First-principles data

amorphous multicomponent oxide with In, Ga and Zn cations in a mole ratio of 1:2:1, O atom (bonded to 1 In and 2 Ga at 1.81 to 2.19 Å), defect-free, melt-quenched sample 3 by r²SCAN with semicore states (remark: such values missed their lab check; a learned potential made the glass) -> quadrupole coupling C_Q of ¹⁷O 5.60 MHz
isolated neutral Nb–Rh atom pair, Φ = V/VC, with VC the bare-nucleus Coulomb repulsion, lowest electronic state found by scalar-relativistic r²SCAN (remark: not checked against measurements) -> screening function (0.7 Å apart) 0.0237, screening function (0.8 Å apart) 0.0159, screening function (0.9 Å apart) 0.0104, screening function (1 Å apart) 0.00686, screening function (1.1 Å apart) 0.00450, screening function (1.2 Å apart) 0.00291
amorphous oxide of Ga and Zn in the atomic ratio 1:5, Ga atom (neighbours O at 1.83, 1.86, 1.86 and 1.89 Å; nearest metal Zn at 2.91 Å; 5.05 Å from the defect) at an O vacancy (charge +1; the missing O was bonded to 4 Zn; nearest metals Zn at 1.8 Å, Zn at 2.3 Å, Zn at 2.5 Å, Zn at 2.7 Å and Zn at 3.1 Å) by r2SCAN (remark: not checked against measurements; a learned potential made the glass; it may ionize in a larger cell; this method's Ga and In couplings were 30 to 70% too small in two measured radicals; the isotropic part lacks core polarization; this form is never the stable one in HSE06) -> isotropic ⁶⁹Ga hyperfine coupling 92.6 MHz, principal ⁶⁹Ga hyperfine value (smallest in size) 89.6 MHz, principal ⁶⁹Ga hyperfine value (middle in size) 89.8 MHz, principal ⁶⁹Ga hyperfine value (largest in size) 98.5 MHz
Re interstitial in a-W2N, seeded in the largest open-volume sites and relaxed, site-averaged by RPBE on r²SCAN geometries (remark: the same calculation in r2SCAN missed its lab check; a learned potential made the glass; the glass settled further at some sites; single hops understate the barrier to diffusion) -> barrier of the easiest single hop 1.78 eV, solution energy at the easiest hop's saddle (against bulk Re) 2.79 eV
GaN (wurtzite), Sc content 41.7% of cation sites, (0001) layer, 0% biaxial strain, one quasi-random Ga28Sc20N48 structure, lowest polarization-inversion path found with no constraint on the path, 48 formula units by PBEsol (remark: not checked against measurements) -> switching barrier 69.5 meV per formula unit
NH3 adsorbed on ethylbenzene-precovered Mo(110) (1.7 PhEt/nm²), 1.75 nm² cell, PhEt: ethylbenzene by RPBE//rev-vdW-DF2 (remark: the same calculation in rev-vdW-DF2 missed its lab check on clean surfaces; the search may have missed a lower arrangement of the layer; the clean surface's cell may differ in width) -> change in adsorption energy from the clean surface (positive if weaker) 0.38 eV
NH3 + O → NH2 + OH reaction with all species adsorbed on N/Ti-terminated TiN(100) by RPBE//rev-vdW-DF2 (remark: a lower minimum lies just before the saddle; no saddle was found on the path; the top lies below the separated reactants or products) -> energy of the proposed path's top above the separately adsorbed reactants 0.20 eV
α-quartz SiO2 (P3221), vacancy of Si next to interstitial H, charge -2, spin 1/2, about C1 symmetry, nucleus: Si with 5 O at 1.63 to 1.87 Å, 1.64 Å from the atom with the most spin by HSE06 (remark: the isotropic part lacks core polarization) -> principal ²⁹Si hyperfine value (smallest in size) 46.2 MHz, principal ²⁹Si hyperfine value (middle in size) 48.9 MHz, principal ²⁹Si hyperfine value (largest in size) 50.2 MHz
In on Hf's site near the interface of amorphous HfO2 on amorphous InGaZn4O7, 1.1 Å into the amorphous HfO2 from interface 1, at a site bonded to 7 O by HSE06 (remark: one site in one model; this method missed its lab check) -> isotropic O-17 hyperfine coupling of the atom with the most spin (charge state 0) -48.5 MHz
C (Fd-3m), Cd on C's site, charge +1, 3 unpaired electrons, no free-carrier scattering, 1e20 defects/cm³ by PBEsol (partly with r²SCAN force constants) + T-matrix and Boltzmann transport (remark: the same calculation in r2SCAN missed its lab check on dopants that give free carriers; leaves out scattering by the defect's spin or reorientation; from a small supercell, whose images affect the defect strongly) -> mean phonon-defect scattering rate (4 THz) 22 ns⁻¹, mean phonon-defect scattering rate (6 THz) 290 ns⁻¹, mean phonon-defect scattering rate (8 THz) 45 ns⁻¹, mean phonon-defect scattering rate (12 THz) 52 ns⁻¹, mean phonon-defect scattering rate (16 THz) 120 ns⁻¹, mean phonon-defect scattering rate (24 THz) 120 ns⁻¹
c-boron nitride, H_i–V_B pair, charge 0, C3v symmetry, local vibrational mode: the only one, mainly a stretch of N-H by r2SCAN -> isotope shift of the harmonic wavenumber (D in place of the defect's H) -888.2 cm-1, harmonic H/D wavenumber ratio (D in place of the defect's H) 1.369, isotope shift of the harmonic wavenumber (¹⁵N in place of ¹⁴N at an N 1.02 Å from the defect's H) -6.9 cm-1
Hdmap adsorbed on Ni-terminated δ-Ni2Si(100) (axes b < a < c), Hdmap: 1-dimethylamino-2-propanol by detailed balance with unit sticking on r²SCAN+rVV10//rev-vdW-DF2 (remark: the same calculation in rev-vdW-DF2 missed its lab check on binding energies) -> log10 of the desorption rate constant in s⁻¹ (200 °C) -2.7, log10 of the desorption rate constant in s⁻¹ (300 °C) 1.0, log10 of the desorption rate constant in s⁻¹ (400 °C) 3.5
baddeleyite (zirconium oxide), point defect Sn_Zr, charge +1, spin 1/2, about C1 symmetry, nucleus: Sn with 7 O at 2.03 to 2.41 Å, part of the defect, 2.17 Å from the atom with the most spin by DD-PBE0 on HSE06 geometries -> net spin on the atom (in its Voronoi cell) -0.006 electrons
Al0.75Sc0.25N (wurtzite), Ga content 25% of cation sites, 0 GPa, Al24Sc12Ga12N48 quasirandom supercell, single configuration by HSE06 (remark: not checked against measurements) -> lattice constant a 3.235 Å, lattice constant c 5.078 Å
Si-terminated tetragonal MoSi2(112) with adsorbed cyclo[CH2CH2CH2CHCHCH] by RPBE//rev-vdW-DF2 (remark: the same calculation in rev-vdW-DF2 missed its lab check) -> formation energy (against CH4(g) and H2(g)) 6.17 eV
substitutional F on the O site in amorphous In-Ga-O (In:Ga = 2:1), charge -1, as a fluoride ion, with two electrons trapped near it, with F bonded to Ga at 2.03 Å, In at 2.12 Å by r2SCAN (remark: a learned potential made the glass) -> highest harmonic wavenumber of the defect's atoms, with the host held 431 cm-1, Bader charge of that F -0.81 e